First-principles data

CuKCsBrCl6 [I-4m2, no. 119] was studied in r2SCAN+D3(BJ) (remark: doubtful: it includes the strain energy of another functional's geometry), where its energy of mixing from Cs2CuBrCl6 and K2CuBrCl6 in the I4/mmm structure equals 1.844 meV/atom.